Crystal & Space group & System & Method & Formation energy with Fermi level at valence band top (charge +1) [eV] & Formation energy with Fermi level at valence band top (charge -1) [eV] \\
\hline
YScSe$_{3}$ & C2/m & H interstitial defect, at the chemical potential limit most favorable to the defect & r²SCAN+rVV10 with HSE06 band edges & 0.51 & 2.92 \\